Calculated properties

crystal	symmetry	case	expt.	method	remark	result
CsGeBr₂Cl	P3m1	-	-	HSE06	-	theoretical band gap 1.9 eV
AlKSi	P4/nmm	-	-	r2SCAN	-	net magnetic moment 0.0 μB/atom
VZnAl2	P4/mmm	-	-	r2SCAN	-	shear modulus 88.2 GPa; Young's modulus 216 GPa
AlSr₂SbO₆	R-3	-	-	r2SCAN	-	density 5.94 g/cm³; cohesive energy 5.46 eV/atom
Li4OsIr	P63/mmc	-	-	r2SCAN	-	theoretical band gap 0.0 eV
Be₁₁Fe₆Gd₂	R-3m	-	-	r2SCAN	-	largest atomic moment 7.22 μB; magnetisation 0.11 T; size of the spin polarisation at Fermi level 9 %; lead of parallel spins over the best other order -72 meV per magnetic atom
VNaN₂	Pna2₁	-	-	r2SCAN	-	formation energy -0.9 eV/atom
(11-21) MoZrP surface	P-62m	-	-	r2SCAN	-	surface energy 2.2 J/m2
Mn₃NaB₂O₉	C2/m	-	-	r2SCAN	the magnetic order is undecided	net magnetic moment 0.5 μB/atom
MnTe	P4/nmm	-	MnTe (P63/mmc): cohesive energy 585 kJ/mol, or 3.03 eV per atom (heats of formation); MnTe (hexagonal, P63/mmc): density 6 g/cm³ (298 K)	r2SCAN+rVV10	-	density 5.27 g/cm³; cohesive energy 3.55 eV/atom
Ca2Be(BO3)2	C2	-	-	r2SCAN+rVV10	-	theoretical least direct gap 5.04 eV
BiLu₂O₄I	Cmcm	-	-	PBE	-	formation energy -2.4 eV/atom
Be₄MoNb	P6₃mc	-	-	r2SCAN	-	net magnetic moment 0.0 μB/atom
orthorhombic perovskite NbSrO₃	-	-	-	PBE	-	net magnetic moment 0.0 μB/atom
Eu₂IBrF₂	P4mm	-	-	r2SCAN+rVV10	-	shear modulus 22 GPa; Young's modulus 54 GPa
NbZr₂Br₆	P-1	spin polarisation off	-	r2SCAN+rVV10	-	density 5.23 g/cm³; cohesive energy 4.39 eV/atom
AcCeF₆	P2₁/m	-	-	PBEsol	-	theoretical band gap 0.1 eV
Mn₂EuP₂	P-3m1	-	-	r2SCAN	-	largest atomic moment 6.69 μB; magnetisation 0.00 T; size of the spin polarisation at Fermi level 0.0 %
chalcopyrite-type LiPN₂	-	-	-	PBE	-	shear modulus 99.2 GPa; Young's modulus 239 GPa
TaTiBa₂O₆	Fm-3m	-	-	r2SCAN	the magnetic order is undecided	largest atomic moment 0.28 μB; magnetisation 0.00 T; size of the spin polarisation at Fermi level 0.0 %; lead of parallel spins over the best other order -6 meV per magnetic atom
CrAlTl₂F₆	I4/mmm	-	-	r2SCAN+U	-	net magnetic moment 0.0 μB/atom
TlOF	Fddd	-	TlOF (cubic, I213): density 9.9 g/cm³	r2SCAN	-	density 9.35 g/cm³; cohesive energy 3.31 eV/atom
monoclinic Cu2GeS3	Cc	-	-	r2SCAN+rVV10	-	net magnetic moment 0.0 μB/atom
half-Heusler RuZrSb	-	-	-	r2SCAN	-	volume 21 Å³/atom